Relaxed structures from a DFT study of interstitial H near the interface of SiO2 on relaxed Si0.25Ge0.75(001)

They can include metastable forms and reference structures, such as a clean host or a free molecule. Learned potentials proposed many of the starting structures, and made any amorphous part.

A periodic cell (Ge70H5O72Si66, charge +1), relaxed in r2SCAN:
213
Lattice="11.2212 0 0 0 11.2212 0 0.0683 0.5976 30.4881" pbc="T T T"
O 10.571 5.571 0.016
O 11.147 0.331 0.328
O 5.383 9.307 0.447
O 3.576 11.128 0.437
Ge 6.673 1.188 0.501
Ge 1.681 7.464 0.493
Si 4.809 4.819 0.724
Si 6.673 6.407 0.736
Si 0.99 1.483 0.818
Si 9.667 4.502 0.85
Si 10.09 10.393 0.827
Si 5.883 8.398 1.724
Si 2.774 0.374 1.826
Ge 5.677 2.942 1.946
Ge 2.913 5.828 1.858
Ge 8.35 0.207 2.027
Ge 0.1 8.668 1.969
Ge 11.066 3.048 2.09
Ge 8.327 5.742 2.288
Ge 4.178 1.606 3.335
Ge 1.464 4.422 3.325
Ge 4.305 7.277 3.278
Ge 7.056 9.839 3.321
Ge 1.592 10.036 3.323
Ge 9.867 7.271 3.409
Ge 9.718 1.614 3.51
Ge 7.029 4.202 3.586
Ge 5.595 0.095 4.694
Ge 0.044 0.152 4.744
Si 2.921 8.628 4.748
Si 2.831 3.014 4.751
Ge 0.037 5.793 4.774
Ge 5.581 5.758 4.784
Si 8.482 8.615 4.814
Si 8.45 2.952 4.988
Ge 1.442 1.607 6.134
Ge 1.479 7.231 6.123
Ge 7.068 7.178 6.143
Ge 7.005 1.498 6.188
Si 4.182 4.372 6.164
Si 9.869 4.39 6.204
Si 4.237 9.979 6.157
Si 9.861 9.985 6.16
Ge 2.85 0.164 7.543
Ge 5.593 2.969 7.548
Ge 5.638 8.6 7.542
Ge 0.034 2.991 7.572
Ge 2.826 5.777 7.56
Ge 8.464 5.772 7.576
Ge 0.032 8.603 7.555
Ge 8.469 11.348 7.575
Ge 4.209 1.585 9.008
Ge 9.845 1.578 8.991
Ge 7.053 4.339 8.981
Ge 1.444 4.367 9.004
Ge 4.228 7.2 8.974
Ge 9.836 7.204 9.002
Ge 1.457 9.98 8.997
Ge 7.058 9.958 8.998
Si 2.848 2.999 10.397
Si 8.469 2.972 10.378
Ge 11.217 5.745 10.4
Ge 5.613 5.756 10.375
Si 2.859 8.589 10.387
Si 8.438 8.592 10.391
Ge 0.026 11.378 10.413
Ge 5.641 11.382 10.401
Si 9.809 9.963 11.739
Ge 1.465 1.614 11.794
Ge 7.084 1.602 11.789
Si 9.819 4.332 11.774
Si 4.216 4.37 11.766
Ge 1.453 7.16 11.754
Ge 7.032 7.185 11.767
Si 4.24 9.966 11.754
Ge 8.421 5.726 13.143
Ge 11.182 8.544 13.086
Ge 2.908 11.389 13.149
Ge 11.239 3.009 13.211
Ge 5.657 3.056 13.161
Ge 2.827 5.718 13.199
Ge 5.589 8.575 13.187
Ge 8.483 11.364 13.181
Ge 1.393 9.958 14.414
Ge 4.339 1.609 14.578
Ge 9.841 1.6 14.628
Ge 9.834 7.09 14.551
Ge 4.139 7.189 14.63
Ge 7.086 9.92 14.582
Ge 1.446 4.342 14.719
Ge 6.996 4.464 14.684
Si 8.508 8.524 15.937
Si 2.666 8.596 15.915
Ge 0.082 11.345 15.945
Si 2.874 2.871 16.042
Si 8.428 3.018 15.981
Ge 5.756 11.369 15.998
Ge 11.244 5.818 16.128
Ge 5.555 5.922 16.144
Ge 3.772 10.369 17.033
Si 2.037 0.855 17.121
Si 10.316 9.51 17.106
Si 7.213 1.555 17.339
Si 0.84 7.832 17.253
Si 4.252 4.297 17.382
Si 7.061 7.377 17.435
Ge 9.913 4.199 17.476
H 10.938 3.161 17.962
O 8.416 0.902 18.285
O 7.729 6.246 18.39
Si 5.539 2.673 18.534
O 3.296 5.063 18.529
O 6.514 8.533 18.487
H 3.977 10.013 18.504
O 9.909 9.945 18.65
O 1.852 0.801 18.783
O 1.032 7.702 18.906
O 4.358 1.613 18.977
Si 8.889 5.485 19.215
Si 9.023 11.089 19.369
Si 2.922 1.578 19.72
O 0.906 5.23 19.723
Si 2.388 4.609 19.792
O 9.942 6.608 19.758
O 2.259 3.028 19.883
O 6.187 3.201 19.927
Si 0.318 6.718 19.973
Si 6.695 9.147 19.975
O 7.737 10.375 20.058
O 9.986 0.64 20.449
O 8.175 4.809 20.519
O 5.256 9.674 20.539
Si 6.719 4.273 20.985
O 7.207 7.994 21.023
O 5.628 5.467 21.078
O 3.19 0.962 21.177
O 3.023 5.077 21.198
O 3.944 7.5 21.248
O 0.613 7.21 21.487
Si 4.239 5.979 21.706
Si 4.439 8.957 21.745
Si 10.567 11.489 21.921
O 3.161 9.804 22.233
O 9.984 10.004 22.166
O 0.952 11.402 22.177
O 6.846 3.496 22.389
Si 2.563 11.312 22.369
Si 6.978 7.947 22.624
O 5.546 8.672 22.935
O 9.962 1.302 23.012
Si 0.45 6.974 23.065
O 7.027 6.423 23.189
O 4.256 5.878 23.328
O 10.829 5.619 23.379
O 8.157 8.653 23.433
Si 9.648 9.212 23.514
O 3.077 0.632 23.811
O 1.881 6.922 23.789
O 10.802 8.129 23.771
Si 6.559 3.019 23.892
O 5.168 2.229 24.055
O 7.705 1.959 24.319
Si 9.318 1.976 24.322
O 9.741 3.522 24.329
Si 3.188 6.292 24.473
Si 10.075 5.03 24.661
Si 7.126 5.895 24.708
O 6.576 4.377 24.813
O 9.608 10.176 24.776
Si 4.07 1.359 24.86
O 8.72 5.84 25.154
O 2.808 4.972 25.313
O 3.841 7.394 25.458
O 9.841 1.307 25.707
O 3.173 2.395 25.716
O 6.434 6.957 25.723
O 4.774 11.567 25.929
O 11.011 5.123 25.983
Si 10.214 10.98 25.997
O 0.603 10.803 26.099
Si 3.208 3.849 26.386
Si 5.102 7.593 26.448
H 8.861 5.864 26.895
O 5.186 9.15 26.879
O 4.638 4.16 27.069
Si 4.505 10.596 27.213
O 9.569 10.367 27.353
O 2.896 10.463 27.362
Si 1.412 11.04 27.488
O 2.137 3.87 27.585
Si 10.889 5.073 27.571
O 1.291 1.394 27.804
O 9.218 5.62 27.8
O 4.92 6.702 27.791
O 10.95 3.602 28.219
O 6.816 4.835 28.216
Si 5.209 5.159 28.194
O 0.607 6.178 28.235
Si 1.196 2.864 28.415
O 5.04 11.18 28.643
Si 10.286 9.789 28.684
O 0.632 10.238 28.658
O 10.324 8.178 28.817
Si 8.015 5.468 29.064
Si 0.197 7.158 29.492
H 7.417 2.343 29.738
O 4.58 4.914 29.652
O 7.531 6.868 29.703
O 9.491 10.398 29.94
O 1.612 2.842 29.958
O 8.74 4.501 30.119
Si 5.102 11.352 30.284
H 2.741 9.075 30.416

A periodic cell (Ge70H5O72Si66, charge +1), relaxed in r2SCAN:
213
Lattice="11.2212 0 0 0 11.2212 0 0.0683 0.5976 30.4881" pbc="T T T"
O 10.602 5.557 0.085
O 11.12 0.315 0.338
O 3.575 11.134 0.438
Ge 6.678 1.193 0.514
Ge 1.686 7.451 0.5
O 5.38 9.307 0.45
Si 4.814 4.813 0.722
Si 6.69 6.393 0.704
Si 0.96 1.481 0.788
Si 10.071 10.375 0.837
Si 9.648 4.494 0.864
Si 5.888 8.378 1.711
Si 2.755 0.39 1.813
Ge 2.917 5.821 1.863
Ge 8.342 0.199 2.041
Ge 5.675 2.944 1.953
Ge 0.098 8.657 1.97
Ge 11.056 3.039 2.088
Ge 8.317 5.748 2.296
Ge 4.163 1.611 3.331
Ge 1.455 4.415 3.319
Ge 4.306 7.272 3.278
Ge 7.042 9.828 3.322
Ge 1.581 10.043 3.316
Ge 9.857 7.273 3.412
Ge 9.716 1.61 3.514
Ge 7.023 4.209 3.592
Ge 0.037 0.15 4.747
Ge 5.581 0.093 4.687
Si 2.916 8.633 4.737
Si 2.822 3.019 4.753
Ge 0.029 5.792 4.769
Ge 5.573 5.76 4.79
Si 8.475 8.619 4.818
Si 8.444 2.953 4.987
Ge 1.432 1.611 6.134
Ge 1.47 7.235 6.113
Ge 7.06 7.183 6.144
Ge 6.994 1.5 6.181
Si 4.172 4.378 6.168
Si 9.861 4.394 6.202
Si 4.225 9.983 6.155
Si 9.851 9.99 6.165
Ge 2.841 0.17 7.542
Ge 5.585 2.971 7.544
Ge 5.629 8.607 7.539
Ge 0.025 2.998 7.571
Ge 2.815 5.788 7.558
Ge 8.456 5.777 7.575
Ge 0.025 8.606 7.552
Ge 8.457 11.356 7.574
Ge 4.199 1.593 9.006
Ge 9.832 1.589 8.989
Ge 7.043 4.345 8.976
Ge 1.431 4.379 9.003
Ge 4.215 7.213 8.973
Ge 9.827 7.211 8.999
Ge 1.445 9.988 8.994
Ge 7.045 9.969 8.996
Si 2.837 3.012 10.392
Si 8.458 2.983 10.379
Ge 5.6 5.763 10.367
Ge 11.205 5.757 10.403
Si 2.849 8.605 10.389
Si 8.427 8.602 10.385
Ge 5.628 11.392 10.401
Ge 11.236 11.388 10.408
Si 9.795 9.976 11.733
Ge 1.456 1.627 11.786
Ge 7.07 1.616 11.788
Si 9.806 4.343 11.776
Si 4.201 4.385 11.763
Ge 1.442 7.177 11.752
Ge 7.019 7.193 11.754
Si 4.227 9.984 11.761
Ge 8.402 5.74 13.139
Ge 11.173 8.566 13.081
Ge 11.233 3.019 13.205
Ge 5.64 3.072 13.159
Ge 2.815 5.737 13.198
Ge 5.578 8.579 13.176
Ge 2.896 11.417 13.157
Ge 8.47 11.377 13.176
Ge 1.376 9.988 14.415
Ge 9.821 7.109 14.534
Ge 4.325 1.645 14.599
Ge 9.833 1.61 14.619
Ge 4.126 7.208 14.631
Ge 7.07 9.925 14.565
Ge 1.434 4.36 14.713
Ge 6.97 4.482 14.683
Si 8.503 8.543 15.921
Si 2.652 8.625 15.905
Si 8.409 3.027 15.956
Ge 0.071 11.371 15.96
Ge 5.737 11.363 15.987
Si 2.861 2.924 16.073
Ge 11.224 5.832 16.108
Ge 5.532 5.942 16.161
Ge 3.738 10.402 17.041
Si 2.019 0.912 17.139
Si 10.307 9.522 17.105
Si 0.832 7.839 17.226
Si 7.218 1.538 17.298
Ge 9.884 4.213 17.45
Si 4.254 4.322 17.449
Si 7.052 7.405 17.411
H 10.909 3.19 17.966
O 8.441 0.928 18.256
O 7.713 6.306 18.412
O 6.483 8.585 18.436
Si 5.557 2.651 18.493
H 3.936 10.042 18.513
O 3.401 5.033 18.725
O 9.887 9.942 18.654
O 1.835 0.91 18.804
O 1.063 7.675 18.873
O 4.364 1.64 19.011
Si 8.881 5.508 19.188
Si 9.017 11.111 19.354
O 9.969 6.598 19.72
Si 2.942 1.586 19.772
O 6.309 3.152 19.845
O 0.957 5.222 19.79
Si 0.339 6.714 19.946
Si 6.67 9.203 19.915
Si 2.432 4.611 19.954
O 7.696 10.438 20.024
O 2.339 3.035 20.115
O 9.975 0.629 20.46
O 8.178 4.857 20.519
O 5.226 9.698 20.503
Si 6.786 4.176 20.958
O 7.208 8.05 20.952
O 3.216 0.861 21.178
O 5.576 5.253 21.166
O 4.102 7.486 21.349
O 2.986 5.148 21.405
O 0.608 7.261 21.444
Si 4.295 5.967 21.776
Si 4.495 9.008 21.769
Si 10.55 11.461 21.931
O 10.009 9.958 22.163
O 0.942 11.393 22.183
O 6.975 3.336 22.318
O 3.156 9.749 22.26
Si 2.547 11.264 22.382
Si 7.029 8.004 22.552
O 5.654 8.823 22.928
O 9.9 1.228 23.031
O 6.874 6.453 23.019
Si 0.476 6.954 23.009
O 10.894 5.595 23.328
O 8.281 8.485 23.384
O 4.435 5.996 23.537
Si 9.721 9.153 23.517
O 1.973 6.862 23.624
O 3.054 0.574 23.828
Si 6.57 2.918 23.813
O 10.93 8.13 23.785
O 5.279 1.96 23.904
Si 6.083 5.883 24.272
Si 9.416 1.977 24.376
O 10.085 3.425 24.35
O 7.808 2.14 24.462
O 6.205 4.327 24.578
Si 10.172 4.988 24.642
Si 3.083 6.315 24.596
Si 4.127 1.276 24.817
O 9.587 10.095 24.785
O 8.708 5.664 24.927
O 2.797 4.91 25.269
O 6.046 6.888 25.522
O 3.331 2.415 25.629
O 3.56 7.422 25.65
O 9.863 1.219 25.733
H 8.6 5.888 25.863
O 4.787 11.518 25.932
O 11.05 5.247 25.975
Si 10.205 10.889 26.014
O 0.594 10.695 26.106
Si 3.262 3.819 26.383
Si 4.933 7.598 26.52
O 5.134 9.14 26.898
O 4.673 4.244 27.028
Si 4.486 10.602 27.245
O 9.553 10.287 27.366
O 2.882 10.472 27.386
Si 1.383 11.021 27.492
O 2.214 3.791 27.574
Si 10.779 5.139 27.567
O 1.25 1.385 27.724
O 9.243 5.64 27.855
O 4.941 6.721 27.862
O 10.953 3.609 28.095
Si 5.248 5.159 28.23
O 6.829 4.826 28.255
O 0.624 6.136 28.269
Si 1.157 2.859 28.35
Si 10.276 9.754 28.715
O 0.611 10.249 28.684
O 5.043 11.189 28.655
O 10.344 8.155 28.87
Si 8.099 5.478 29.015
Si 0.209 7.109 29.514
O 4.563 4.885 29.657
O 7.551 6.862 29.698
H 7.422 2.346 29.752
O 1.545 2.813 29.904
O 9.465 10.382 29.952
O 8.708 4.504 30.169
Si 5.107 11.359 30.302
H 2.75 9.071 30.442

A periodic cell (Ge70H5O72Si66, net moment 1 μB), relaxed in r2SCAN:
213
Lattice="11.2212 0 0 0 11.2212 0 0.0683 0.5976 30.4881" pbc="T T T"
O 10.599 5.545 0.075
O 11.102 0.313 0.324
O 5.374 9.296 0.447
O 3.568 11.126 0.422
Ge 6.674 1.182 0.519
Ge 1.685 7.443 0.51
Si 4.819 4.809 0.726
Si 6.69 6.388 0.69
Si 0.951 1.469 0.783
Si 10.065 10.368 0.843
Si 9.645 4.482 0.86
Si 5.89 8.364 1.707
Si 2.746 0.379 1.8
Ge 5.666 2.935 1.949
Ge 2.917 5.808 1.863
Ge 8.336 0.189 2.046
Ge 0.094 8.655 1.972
Ge 11.052 3.029 2.085
Ge 8.309 5.737 2.286
Ge 4.148 1.603 3.32
Ge 1.447 4.408 3.319
Ge 4.306 7.264 3.275
Ge 7.031 9.816 3.321
Ge 1.582 10.039 3.313
Ge 9.848 7.264 3.408
Ge 9.711 1.603 3.516
Ge 7.015 4.199 3.587
Ge 0.031 0.141 4.746
Ge 5.574 0.093 4.678
Si 2.814 3.011 4.748
Si 2.915 8.628 4.734
Ge 0.025 5.787 4.765
Ge 5.568 5.752 4.788
Si 8.465 8.61 4.816
Si 8.438 2.949 4.986
Ge 1.425 1.605 6.134
Ge 1.465 7.233 6.108
Ge 7.054 7.176 6.146
Ge 6.986 1.494 6.177
Si 4.165 4.368 6.162
Si 9.859 4.388 6.201
Si 4.224 9.979 6.151
Si 9.842 9.981 6.16
Ge 2.838 0.164 7.542
Ge 5.577 2.966 7.544
Ge 2.814 5.785 7.544
Ge 5.627 8.604 7.534
Ge 0.021 2.995 7.571
Ge 8.453 5.771 7.576
Ge 0.017 8.6 7.552
Ge 8.454 11.353 7.563
Ge 4.192 1.59 9.009
Ge 9.822 1.582 8.984
Ge 7.037 4.34 8.978
Ge 1.433 4.379 8.997
Ge 4.21 7.207 8.966
Ge 9.82 7.207 9.004
Ge 1.44 9.982 8.995
Ge 7.043 9.968 8.992
Si 2.834 3.012 10.393
Si 8.454 2.979 10.379
Ge 5.595 5.76 10.367
Ge 11.205 5.755 10.401
Si 2.847 8.6 10.387
Si 8.422 8.601 10.386
Ge 5.626 11.39 10.403
Ge 11.231 11.387 10.404
Si 9.795 9.974 11.734
Ge 1.446 1.625 11.781
Ge 7.06 1.618 11.793
Si 9.8 4.346 11.77
Si 4.201 4.379 11.768
Ge 1.438 7.178 11.755
Ge 7.015 7.191 11.753
Si 4.219 9.981 11.757
Ge 8.4 5.739 13.137
Ge 11.171 8.567 13.088
Ge 2.899 11.427 13.141
Ge 11.227 3.022 13.202
Ge 5.639 3.076 13.175
Ge 2.814 5.736 13.198
Ge 5.574 8.579 13.175
Ge 8.467 11.379 13.174
Ge 1.379 9.997 14.408
Ge 9.817 7.108 14.541
Ge 4.319 1.643 14.609
Ge 9.828 1.615 14.621
Ge 4.122 7.211 14.634
Ge 7.067 9.929 14.568
Ge 1.434 4.359 14.713
Ge 6.971 4.489 14.7
Si 8.504 8.547 15.921
Si 2.646 8.628 15.903
Si 8.4 3.026 15.961
Ge 0.071 11.375 15.957
Ge 5.743 11.37 15.996
Si 2.866 2.935 16.081
Ge 11.223 5.833 16.11
Ge 5.527 5.944 16.163
Ge 3.736 10.407 17.038
Si 2.018 0.921 17.137
Si 10.308 9.523 17.101
Si 0.827 7.841 17.221
Si 7.221 1.536 17.31
Ge 9.883 4.211 17.449
Si 7.045 7.416 17.407
Si 4.247 4.333 17.456
H 10.897 3.192 17.998
O 8.457 0.955 18.283
O 7.708 6.319 18.415
O 6.485 8.596 18.442
Si 5.553 2.659 18.478
H 3.923 10.047 18.513
O 3.399 5.057 18.741
O 9.892 9.947 18.655
O 1.833 0.92 18.807
O 1.062 7.677 18.874
O 4.367 1.643 19.013
Si 8.876 5.514 19.18
Si 9.028 11.118 19.356
O 9.963 6.603 19.726
Si 2.944 1.594 19.767
O 6.303 3.159 19.84
O 0.947 5.223 19.804
Si 0.333 6.718 19.943
Si 6.679 9.213 19.916
Si 2.428 4.619 19.957
O 7.71 10.442 20.036
O 2.345 3.043 20.125
O 9.99 0.625 20.472
O 8.173 4.867 20.517
O 5.236 9.711 20.512
Si 6.784 4.178 20.95
O 7.207 8.055 20.956
O 3.214 0.866 21.176
O 5.572 5.252 21.178
O 4.105 7.491 21.344
O 2.975 5.156 21.416
O 0.604 7.268 21.445
Si 4.29 5.971 21.77
Si 4.498 9.012 21.766
Si 10.558 11.454 21.939
O 10.022 9.948 22.172
O 0.947 11.391 22.2
O 6.981 3.337 22.312
O 3.16 9.751 22.261
Si 2.554 11.268 22.381
Si 7.026 8.005 22.553
O 5.649 8.82 22.933
O 9.898 1.214 23.041
O 6.876 6.455 23.023
Si 0.474 6.949 23.005
O 10.908 5.58 23.321
O 8.274 8.492 23.389
O 4.43 6.006 23.536
Si 9.72 9.145 23.523
O 1.969 6.872 23.629
O 3.067 0.575 23.827
Si 6.58 2.924 23.807
O 10.916 8.11 23.794
O 5.3 1.95 23.904
Si 6.071 5.885 24.266
Si 9.429 1.973 24.384
O 10.131 3.406 24.36
O 7.825 2.168 24.468
O 6.195 4.329 24.569
Si 10.194 4.973 24.639
Si 3.079 6.318 24.597
Si 4.14 1.276 24.814
O 9.586 10.086 24.791
O 8.721 5.629 24.918
O 2.795 4.91 25.265
O 6.043 6.884 25.52
O 3.347 2.421 25.619
O 9.858 1.208 25.743
O 3.557 7.42 25.656
H 8.604 5.84 25.856
O 4.792 11.518 25.933
O 11.068 5.252 25.97
Si 10.204 10.878 26.021
O 0.593 10.685 26.105
Si 3.267 3.821 26.379
Si 4.934 7.596 26.522
O 5.138 9.139 26.89
O 4.675 4.254 27.022
Si 4.488 10.598 27.245
O 9.554 10.277 27.372
O 2.883 10.464 27.375
Si 1.385 11.013 27.49
O 2.22 3.782 27.57
Si 10.788 5.136 27.562
O 1.257 1.379 27.71
O 9.249 5.63 27.84
O 4.946 6.723 27.865
O 10.958 3.601 28.076
O 6.834 4.823 28.241
Si 5.253 5.16 28.231
Si 1.159 2.851 28.343
O 0.633 6.126 28.269
Si 10.28 9.744 28.721
O 0.613 10.248 28.684
O 5.044 11.182 28.652
O 10.354 8.144 28.858
Si 8.105 5.472 29.006
Si 0.217 7.101 29.517
O 4.568 4.881 29.654
O 7.56 6.858 29.681
H 7.415 2.329 29.751
O 1.538 2.803 29.896
O 9.464 10.364 29.955
O 8.712 4.493 30.154
Si 5.107 11.35 30.305
H 2.746 9.057 30.436

A periodic cell (Ge70H5O72Si66, charge -1), relaxed in r2SCAN:
213
Lattice="11.2212 0 0 0 11.2212 0 0.0683 0.5976 30.4881" pbc="T T T"
O 10.728 5.367 0.063
O 11.122 0.345 0.335
Ge 1.694 7.386 0.442
O 3.566 11.194 0.415
Ge 6.685 1.196 0.512
O 5.33 9.348 0.515
Si 4.791 4.843 0.705
Si 6.665 6.418 0.721
Si 0.928 1.539 0.789
Si 10.067 10.389 0.766
Si 9.634 4.472 0.859
Si 5.864 8.393 1.734
Si 2.745 0.436 1.784
Ge 5.682 2.966 1.917
Ge 2.91 5.818 1.878
Ge 0.108 8.651 1.889
Ge 8.348 0.186 2.024
Ge 11.005 3.028 2.142
Ge 8.338 5.789 2.277
Ge 4.173 1.634 3.31
Ge 1.442 4.413 3.322
Ge 4.291 7.273 3.293
Ge 7.047 9.833 3.326
Ge 1.576 10.046 3.265
Ge 9.879 7.302 3.392
Ge 9.695 1.577 3.541
Ge 7.042 4.226 3.558
Ge 0.044 0.131 4.74
Ge 5.582 0.108 4.677
Si 2.827 3.023 4.746
Si 2.905 8.65 4.724
Ge 0.03 5.806 4.763
Ge 5.585 5.76 4.778
Si 8.489 8.626 4.814
Si 8.431 2.957 4.983
Ge 1.442 1.603 6.122
Ge 1.472 7.244 6.111
Ge 7.072 7.182 6.135
Si 4.227 9.991 6.143
Ge 6.988 1.509 6.186
Si 4.183 4.38 6.159
Si 9.863 4.397 6.191
Si 9.861 9.988 6.169
Ge 2.85 0.171 7.541
Ge 2.829 5.793 7.547
Ge 5.637 8.611 7.526
Ge 0.035 2.997 7.557
Ge 5.585 2.977 7.553
Ge 8.464 5.778 7.574
Ge 0.032 8.606 7.56
Ge 8.466 11.363 7.569
Ge 4.207 1.591 9.011
Ge 9.847 1.59 8.984
Ge 7.053 4.349 8.981
Ge 1.449 4.376 8.991
Ge 4.23 7.212 8.967
Ge 9.837 7.207 9.004
Ge 1.458 9.986 8.997
Ge 7.058 9.968 8.99
Si 2.849 3.011 10.395
Si 8.476 2.983 10.375
Ge 5.615 5.771 10.375
Ge 11.227 5.751 10.397
Si 2.864 8.6 10.387
Si 8.44 8.603 10.388
Ge 0.03 11.39 10.411
Ge 5.646 11.391 10.4
Si 9.813 9.974 11.738
Ge 1.47 1.626 11.797
Ge 7.093 1.613 11.786
Si 9.831 4.338 11.769
Si 4.219 4.381 11.766
Ge 1.46 7.169 11.756
Ge 7.036 7.2 11.769
Si 4.246 9.976 11.754
Ge 8.436 5.735 13.131
Ge 11.188 8.557 13.088
Ge 11.248 3.02 13.217
Ge 5.666 3.068 13.159
Ge 2.834 5.728 13.205
Ge 5.596 8.594 13.193
Ge 2.92 11.402 13.152
Ge 8.493 11.38 13.184
Ge 1.403 9.972 14.417
Ge 9.839 7.095 14.549
Ge 4.357 1.62 14.585
Ge 9.853 1.611 14.639
Ge 4.156 7.196 14.634
Ge 7.09 9.95 14.589
Ge 1.453 4.354 14.73
Ge 7.019 4.474 14.674
Si 8.511 8.538 15.922
Si 2.679 8.607 15.911
Si 2.897 2.887 16.044
Si 8.441 3.034 15.988
Ge 0.099 11.36 15.959
Ge 5.781 11.403 16.032
Ge 11.24 5.824 16.139
Ge 5.6 5.937 16.132
Ge 3.788 10.378 17.03
Si 2.062 0.873 17.13
Si 10.32 9.511 17.089
Si 0.848 7.844 17.246
Si 7.264 1.585 17.393
Si 4.315 4.302 17.358
Si 7.073 7.417 17.449
Ge 9.904 4.214 17.502
H 10.928 3.161 17.951
O 8.503 0.927 18.285
O 7.77 6.3 18.389
O 3.4 5.136 18.476
O 6.497 8.567 18.478
H 3.979 10.011 18.497
Si 5.579 2.703 18.587
O 9.882 9.905 18.626
O 1.903 0.821 18.788
O 1.03 7.724 18.892
O 4.426 1.587 18.963
Si 8.878 5.504 19.256
Si 9.044 11.07 19.377
O 0.967 5.213 19.529
Si 2.986 1.606 19.712
Si 2.468 4.664 19.723
O 2.378 3.081 19.771
O 9.988 6.576 19.769
Si 0.374 6.667 19.936
O 6.097 3.336 19.975
Si 6.653 9.197 19.978
O 7.709 10.42 20.015
O 10.039 0.533 20.467
O 8.128 4.85 20.531
O 5.211 9.76 20.488
O 7.146 8.077 21.039
Si 6.672 4.365 21.083
O 3.038 5.155 21.135
O 3.21 1.057 21.19
O 5.61 5.58 21.19
O 3.919 7.598 21.2
O 0.777 7.004 21.446
Si 4.188 6.099 21.745
Si 4.403 9.051 21.723
Si 10.606 11.355 21.95
O 10.322 9.771 22.104
O 3.113 9.895 22.187
O 0.974 11.564 22.242
O 6.781 3.549 22.441
Si 2.586 11.417 22.401
Si 6.955 8.111 22.676
O 5.492 8.817 22.916
O 9.729 0.966 23.01
Si 0.412 6.658 22.988
O 7.137 6.643 23.242
O 0.057 5.111 23.274
O 4.066 6.066 23.347
O 10.287 7.476 23.336
O 8.097 9.066 23.303
Si 9.7 8.964 23.361
O 3.188 0.714 23.804
O 1.682 7.071 23.899
Si 6.631 3.232 24.024
O 8.745 4.979 24.112
O 5.303 2.296 24.19
Si 9.377 1.769 24.375
O 7.853 2.251 24.424
Si 10.24 4.595 24.434
O 10.423 2.982 24.504
Si 3.032 6.445 24.545
O 10.178 9.601 24.736
Si 7.406 5.984 24.757
Si 4.129 1.466 24.9
O 6.466 4.585 24.89
O 2.725 5.077 25.347
O 6.213 7.076 25.519
O 9.561 0.78 25.64
O 3.63 7.542 25.559
O 3.152 2.496 25.666
H 8.374 6.557 25.709
O 10.771 5.18 25.87
Si 10.286 10.609 25.95
O 4.731 11.652 26.008
O 0.654 10.816 26.182
Si 3.161 3.932 26.383
Si 5.036 7.653 26.392
O 5.123 9.209 26.903
O 4.582 4.217 27.09
O 9.621 9.959 27.281
Si 4.488 10.646 27.259
Si 10.636 5.136 27.461
O 2.894 10.56 27.533
O 2.116 3.872 27.596
Si 1.386 11.074 27.594
O 4.905 6.768 27.774
O 1.206 1.412 27.927
O 9.178 5.657 27.947
O 10.857 3.629 28.073
O 0.512 6.164 28.117
Si 5.172 5.232 28.185
O 6.736 4.823 28.336
Si 1.081 2.945 28.377
Si 10.277 9.666 28.717
O 0.601 10.188 28.713
O 5.098 11.217 28.68
Si 8.017 5.487 29.04
O 10.297 8.109 29.105
Si 0.207 6.999 29.475
O 4.48 5.021 29.649
O 7.505 6.89 29.73
H 7.447 2.339 29.759
O 9.448 10.452 29.867
O 1.44 2.981 29.956
O 8.614 4.524 30.233
Si 5.103 11.382 30.3
H 2.77 9.005 30.408
